Y2Sc3N5 [C2/m], neutral N vacancy (next to 2 Sc and 4 Y), 30-atom cell by DFT (LDA) → average outward relaxation of the first-neighbor shell around the defect 0.070 Å, largest displacement magnitude among host-lattice atoms 0.119 Å
Ta3WC2 [#156], neutral C vacancy defect (next to 6 Ta), 24-atom supercell by DFT-PBEsol → average outward relaxation of the first-neighbor shell around the defect 0.019 Å, largest displacement magnitude among host-lattice atoms 0.026 Å
Ga3AlO6 [R3], neutral O vacancy (site 1 of 2), 40-atom cell by DFT-r2SCAN → average outward relaxation of the first-neighbor shell around the defect -0.093 Å, largest displacement magnitude among host-lattice atoms 0.333 Å
GaIn6P7 [#160], neutral P vacancy defect (site 1 of 7), 42-atom supercell by DFT-PBEsol → average outward relaxation of the first-neighbor shell around the defect -0.316 Å, largest displacement magnitude among host-lattice atoms 0.382 Å
ScIn3AlN5 [#160], neutral N vacancy defect (site 1 of 5), 30-atom supercell by DFT-r2SCAN → average outward relaxation of the first-neighbor shell around the defect 0.021 Å, largest displacement magnitude among host-lattice atoms 0.044 Å
MgZn2O3 [#4], neutral Zn vacancy defect (site 1 of 2), 24-atom supercell by DFT-PBE → average outward relaxation of the first-neighbor shell around the defect 0.192 Å, largest displacement magnitude among host-lattice atoms 0.221 Å
InAlPSb [#156], neutral antisite P on the Al sublattice, 36-atom supercell by DFT-r2SCAN → average outward relaxation of the first-neighbor shell around the defect 0.010 Å, largest displacement magnitude among host-lattice atoms 0.052 Å
Nb2AlC MAX phase [P63/mmc], neutral Al-on-C antisite, under -0.75% of biaxial strain in the (0001) plane (on the ordered crystal's own axes), 32-atom cell by DFT-PBE → average outward relaxation of the first-neighbor shell around the defect 0.184 Å, largest displacement magnitude among host-lattice atoms 0.190 Å
Pt2SSe3 [Pm], neutral Se vacancy (site 3 of 3), 24-atom cell by PBE+D3(BJ) → average outward relaxation of the first-neighbor shell around the defect -0.011 Å, largest displacement magnitude among host-lattice atoms 0.094 Å
AlP [I-4m2], neutral P vacancy, under -2% of biaxial strain in the (001) plane, 32-atom cell by DFT-PBEsol → average outward relaxation of the first-neighbor shell around the defect -0.263 Å, largest displacement magnitude among host-lattice atoms 0.363 Å
MoVS3Te [P3m1], neutral Te-on-S antisite (site 3 of 3), 24-atom cell by PBE+D3(BJ) → average outward relaxation of the first-neighbor shell around the defect 0.110 Å, largest displacement magnitude among host-lattice atoms 0.111 Å
AlN, neutral N vacancy defect, 36-atom supercell by DFT-r2SCAN → average outward relaxation of the first-neighbor shell around the defect -0.034 Å, largest displacement magnitude among host-lattice atoms 0.073 Å